| Crystal | Symmetry | Case | Theory | Surface energy [J/m2] |
|---|---|---|---|---|
| ordered Hf<sub>0.5</sub>Ti<sub>0.5</sub>O<sub>2</sub>(100) surface | #119 | 5.9 Å thick film | MACE-MPA-0 (machine-learned potential) | 0.76 |